LaP6N12H4 [Aem2] / r2SCAN / electron band mass: 3.20 m_e
TlCr2RhO8 [P-3m1] / r²SCAN shifted to the HSE06 gap / n(E ⊥ c) at 589 nm: 2.87 / nc(589 nm): 2.44
LiUI4 [C2/m] / r²SCAN+rVV10 / avg. Bader charge (Li): 0.91 e / avg. Bader charge (U): 1.84 e / avg. Bader charge (I): -0.69 e
La2SnSi2 [Cmmm], tin-119 Mössbauer spectra / r2SCAN / δ(Sn) relative to CaSnO3 or SnO2: 2.28 mm/s / ΔEQ(Sn): 2.17 mm/s / tin electric field gradient (Vzz): -23.5 ×10²¹ V/m² / ηQ(Sn): 0.85
CaRhB4 [Cmmm] / r2SCAN / incompressibility: 195 GPa
C14H11AgN6O3 [P-1] / r²SCAN+rVV10 / formation energy per atom: -0.06 eV/atom
MgMnAu4 [P4/mmm] / r2SCAN / d ln M/d ln V: 0.28 / bulk modulus −V(∂P/∂V): 116 GPa
Rh2Au2Zn3 [R-3m] / r2SCAN / V/N: 15.2 Å3/atom
Y2FeB10 [Pbam] / r2SCAN / imaginary dielectric function ε2 (interband only) at 3 eV: 12 / imaginary dielectric function ε2 (interband only) at 5 eV: 9.4
LaPd3Si [Imma] / r2SCAN / N_5d(EF) of La in states/(eV·La atom): 0.58 / N_4f(EF) of La in states/(eV·La atom): 0.054 / N_4d(EF) of Pd in states/(eV·Pd atom): 0.23 / N_3p(EF) of Si in states/(eV·Si atom): 0.64
NaCdScF6 [P4_2nm] / r²SCAN shifted to the HSE06 gap / direct absorption onset at α = 1 μm⁻¹: 8.06 eV / calculated absorption threshold measured from the band-gap energy: 0.55 eV / direct absorption onset at α = 10 μm⁻¹: 8.50 eV / α_dir(589 nm): 0.00 per μm / theoretical maximum power conversion efficiency of a 0.5 μm thick solar cell from direct absorption: 0.0 %
YCo2Zn10 [Fmmm] / r2SCAN / d ln M/d ln V: 0.76 / bulk modulus −V(∂P/∂V): 105 GPa
TiMnCo2Pt2Al2 [P-4m2] / r2SCAN / magnetic moment: 0.88 μ_B/atom
La8CO4N3 [R-3m] / r2SCAN / CIE 1976 lightness: 38 / a* value: 9 / b*: -9 / CIELAB chroma C*: 13
Sr2PtTeO6 [C2/m] / r²SCAN shifted to the HSE06 gap / direct absorption onset at α = 1 μm⁻¹: 3.85 eV / calculated absorption threshold measured from the band-gap energy: 0.61 eV / direct absorption onset at α = 10 μm⁻¹: 4.53 eV / α_dir(589 nm): 0.00 per μm / theoretical maximum power conversion efficiency of a 0.5 μm thick solar cell from direct absorption: 0.5 %
KCaHfSbO6 [F-43m] / r2SCAN / magnitude of e²qQ/h at the O site: 4.48 MHz / highest nuclear quadrupole resonance frequency of oxygen: 1.25 MHz
Ag2SeBr5 [Cmcm] / r²SCAN+rVV10 / intraband plasma frequency: 2.70 eV / r.m.s. Fermi speed: 11.2 ×10⁵ m/s / resistivity–mean free path product (ρλ): 75.5 ×10⁻¹⁶ Ω m² / lowest Drude plasma frequency: 0.11 eV / largest intraband plasma frequency: 4.67 eV / product of bulk resistivity and mean free path (ρ0λ) along the optimal axis: 25.2 ×10⁻¹⁶ Ω m²
Ca3Pd7B2 [R-3m] / r2SCAN / hyperbolic bandwidth: 0.00 eV / average interband contribution to Im(ε) in the 800–2500 nm range: 41
orthorhombic ytterbium orthoaluminate / r2SCAN / abs(m_spin) on Yb (SOC): 0.86 μ_B / net μ_spin (SOC): 0.92 μB per formula unit
BaAg3Sb2 [C2/m] / r²SCAN+rVV10 / N_5d(EF) of Ba in states/(eV·Ba atom): 0.19 / N_4d(EF) of Ag in states/(eV·Ag atom): 0.048 / N_5s(EF) of Sb in states/(eV·Sb atom): 0.025 / N_5p(EF) of Sb in states/(eV·Sb atom): 0.37
Cs3PuCl7 [Cm] / r²SCAN+U / cesium 5p occupation number per atom: 6.0 / VBM-referenced center of mass of the occupied Cs 5p partial DOS: -6.52 eV / plutonium 6d occupation number per atom: 2.2 / plutonium 5f occupation number per atom: 4.8 / VBM-referenced center of mass of the occupied Pu 5f partial DOS: -1.89 eV / chlorine 3p occupation number per atom: 5.5
K2AmCl6 [P21/c] / r²SCAN+rVV10 / formation energy relative to the convex hull: 35 meV per atom / cohesive energy of the solid: 3.50 eV/atom / density ρ: 3.35 g/cm³ / ΔEf with SOC: -2.168 eV/atom
HfTi3Mn4 [P4/mmm] / r2SCAN / Hf atomic magnetic moment μ(Hf): -0.40 μ_B / Mn atomic magnetic moment μ(Mn): 2.97 μ_B
CsPrZnTe3 [Cmcm] / r²SCAN+rVV10 / electron band mass: 0.56 m_e